Simulation summary

At the r2SCAN + spin-orbit coupling level, hole transport in WMo3Te2Se6 in P3m1, #156 (remark: The undoped crystal's own electrons and holes change the coefficient by 10 μV/K or more up to 10¹⁸ per cm³ at 600 K and up to 10²⁰ at 900 K, and the second set's often at heavier doping and lower temperature too. Those values, of which some even have their sign reversed, hang on the gap, and on giving electrons and holes the same relaxation time. r2SCAN usually makes a gap too narrow. HSE06 gives these bands a gap of 0.83 eV) shows a S at carrier concentration 1e+21 cm⁻³ and T = 300 K of 32 μV/K. At the r2SCAN + spin-orbit coupling level, hole transport in In4GeS4 in Pa-3, #205 shows a S at carrier concentration 1e+21 cm⁻³ and T = 300 K of 46 μV/K. According to HSE06 + spin-orbit coupling, electrons in Ir2ZnB2 in I4/mmm has a S at carrier concentration 1e+18 cm⁻³ and T = 300 K of 17 μV/K, a S at carrier concentration 1e+19 cm⁻³ and T = 300 K of 16 μV/K, a S at carrier concentration 1e+20 cm⁻³ and T = 300 K of 14 μV/K and a S at carrier concentration 1e+21 cm⁻³ and T = 300 K of -22 μV/K. According to HSE06 + spin-orbit coupling, free carriers (electrons) in alpha-LaB3O6 has a S at carrier concentration 1e+18 cm⁻³ and T = 300 K of -682 μV/K, a S at carrier concentration 1e+19 cm⁻³ and T = 300 K of -484 μV/K, a S at carrier concentration 1e+20 cm⁻³ and T = 300 K of -289 μV/K and a S at carrier concentration 1e+21 cm⁻³ and T = 300 K of -116 μV/K. According to HSE06 + spin-orbit coupling, electrons in PdCu3N in Pm-3m has a S at carrier concentration 1e+18 cm⁻³ and T = 300 K of 31 μV/K, a S at carrier concentration 1e+19 cm⁻³ and T = 300 K of 25 μV/K, a S at carrier concentration 1e+20 cm⁻³ and T = 300 K of -49 μV/K and a S at carrier concentration 1e+21 cm⁻³ and T = 300 K of -28 μV/K. According to HSE06 + spin-orbit coupling, free carriers (electrons) in BiB3O6 in Pca2_1, #29 has a S at carrier concentration 1e+18 cm⁻³ and T = 300 K of -603 μV/K, a S at carrier concentration 1e+19 cm⁻³ and T = 300 K of -405 μV/K, a S at carrier concentration 1e+20 cm⁻³ and T = 300 K of -208 μV/K and a S at carrier concentration 1e+21 cm⁻³ and T = 300 K of -52 μV/K. At the r2SCAN + spin-orbit coupling level, hole transport in Pb3SnTe4 in Pm-3m, #221 (remark: The undoped crystal's own electrons and holes change the coefficient by 10 μV/K or more up to 10¹⁹ per cm³ at 300 K, up to 10²⁰ at 600 K and up to 10²⁰ at 900 K, and the second set's often at heavier doping and lower temperature too. Those values, of which some even have their sign reversed, hang on the overlap, and on giving electrons and holes the same relaxation time. r2SCAN can close a real gap. HSE06 gives these bands no gap) shows a S at carrier concentration 1e+18 cm⁻³ and T = 300 K of 9 μV/K. According to r2SCAN + spin-orbit coupling, holes in Ca12Al14O33 in I-4 (remark: The holes are so heavy that they may hop rather than move in bands, which the calculation assumes) has a S at carrier concentration 1e+21 cm⁻³ and T = 300 K of 113 μV/K. According to HSE06 + spin-orbit coupling, hole transport in dipotassium rhodizonate (KC3O3) has a S at carrier concentration 1e+18 cm⁻³ and T = 300 K of 681 μV/K, a S at carrier concentration 1e+19 cm⁻³ and T = 300 K of 483 μV/K, a S at carrier concentration 1e+20 cm⁻³ and T = 300 K of 287 μV/K and a S at carrier concentration 1e+21 cm⁻³ and T = 300 K of 103 μV/K. According to HSE06 + spin-orbit coupling, electrons in C4H14F5N2Sc in Ibam has a S at carrier concentration 1e+18 cm⁻³ and T = 300 K of -792 μV/K, a S at carrier concentration 1e+19 cm⁻³ and T = 300 K of -594 μV/K, a S at carrier concentration 1e+20 cm⁻³ and T = 300 K of -395 μV/K and a S at carrier concentration 1e+21 cm⁻³ and T = 300 K of -195 μV/K. At the HSE06 + spin-orbit coupling level, holes in Cd5OS4 in I-4m2 shows a S at carrier concentration 1e+18 cm⁻³ and T = 300 K of 600 μV/K, a S at carrier concentration 1e+19 cm⁻³ and T = 300 K of 404 μV/K, a S at carrier concentration 1e+20 cm⁻³ and T = 300 K of 219 μV/K and a S at carrier concentration 1e+21 cm⁻³ and T = 300 K of 67 μV/K. According to HSE06 + spin-orbit coupling, holes in Lu2Si2O7 in C2/m has a S at carrier concentration 1e+18 cm⁻³ and T = 300 K of 685 μV/K, a S at carrier concentration 1e+19 cm⁻³ and T = 300 K of 487 μV/K, a S at carrier concentration 1e+20 cm⁻³ and T = 300 K of 294 μV/K and a S at carrier concentration 1e+21 cm⁻³ and T = 300 K of 132 μV/K.